Within r²SCAN0, Ba2PbTiO6 in Fm-3m is found to have a calculated direct gap E$_{g}$,dir of 4.090 eV.